Simulation summary

Crystal; Symmetry; Functional; ΔH_f [eV/atom]
BiSr₄SbBr₂; P2/m; r2SCAN+rVV10; -1.65
Ag5Al6; C2/m; r2SCAN; -0.01
Cu₂NiTi₃P₆O₂₄; P1; r2SCAN+U; -2.44
Cs2KMn3Cl9; R3m; r2SCAN+U+rVV10; -1.95